{"formula": "barium strontium cadmium telluride BaSr2CdTe4", "sg": "P2/m, monoclinic", "xc": "DFT-PBEsol", "lowest optical-branch frequency at the BZ center (negative for an imaginary mode) [cm-1]": -35.26}